beta-Si3N4, B–C defect pair (B_Si–C_Si), charge +1, spin 1, about Cs symmetry, nucleus: N with 3 Si at 1.70 to 1.73 Å, 2.59 Å from the atom with the most spin by HSE -> a_iso(¹⁴N) 3.44 MHz, ¹⁴N dipolar HFCC A_dip (A∥ = A_iso + 2A_dip) 2.34 MHz, ¹⁴N NQCC -2.01 MHz, asymmetry parameter of the electric-field-gradient (EFG) tensor 0.19, atomic spin population (Voronoi partitioning) 0.077 electrons, net s-electron spin within the atom's projector augmented-wave sphere 0.003 electrons
alpha-GaN, Al–vacancy defect pair (Al_Ga–V_Ga), charge -2, spin 1/2, about C1 symmetry, nucleus: N with 4 Ga at 1.95 to 1.97 Å, 2.97 Å from the atom with the most spin by DD-PBE0 on HSE06 geometries -> a_iso(¹⁴N) 4.71 MHz, ¹⁴N dipolar HFCC A_dip (A∥ = A_iso + 2A_dip) 2.04 MHz, ¹⁴N NQCC -0.08 MHz, atomic spin population (Voronoi partitioning) 0.036 electrons
orthorhombic Si2N2O (space group Cmc2_1), C–C defect pair (C_N–C_N), charge +1, spin 1/2, about C1 symmetry, nucleus: N with 3 Si at 1.70 to 1.73 Å, 2.91 Å from the atom with the most spin by DD-PBE0 on HSE06 geometries (remark: this charge is never the stable one) -> a_iso(¹⁴N) 0.69 MHz, ¹⁴N dipolar HFCC A_dip (A∥ = A_iso + 2A_dip) 1.10 MHz, ¹⁴N NQCC -2.03 MHz, atomic spin population (Voronoi partitioning) 0.019 electrons
w-AlN, N vacancy, charge -2, spin 1/2, about Cs symmetry, nucleus: N with 4 Al at 1.87 to 2.02 Å, 2.02 Å from the atom with the most spin, mean of 2 alike by HSE -> a_iso(¹⁴N) 13.4 MHz, ¹⁴N dipolar HFCC A_dip (A∥ = A_iso + 2A_dip) 1.13 MHz, atomic spin population (Voronoi partitioning) 0.026 electrons, net s-electron spin within the atom's projector augmented-wave sphere 0.004 electrons, p-projected spin magnetization within the atom's PAW sphere 0.013 electrons